DFT results

| Formula | Symmetry | System | Functional | Enthalpy of solution of Po substituting for Nb [eV] | Nb-site substitutional solution enthalpy of Po at solute saturation [eV] | Po_Nb defect relaxation volume ΔV_rel [Å^3] |
|---|---|---|---|---|---|---|
| TaNbC2 | R-3m | dilute Po solute | r2SCAN | 6.83 | 6.83 | 9.5 |